DFT results

r2SCAN+rVV10 predicts that glassy As–Te–Se (31 at.% As, 50 at.% Te and 19 at.% Se) (remark: a learned potential made the glass) has a mass density of 5.21 g/cm3. r2SCAN+rVV10 gives amorphous Ge34Sb13Se30Te23 (remark: a learned potential made the glass; this method failed its lab check; its conductivities tend to be low) a κ_AF(100 K) of 0.145 W m-1 K-1, a κ_AF(150 K) of 0.152 W m-1 K-1, a κ_AF(200 K) of 0.155 W m-1 K-1, a κ_AF(250 K) of 0.156 W m-1 K-1, a κ_AF(400 K) of 0.158 W m-1 K-1 and a κ_AF(500 K) of 0.158 W m-1 K-1.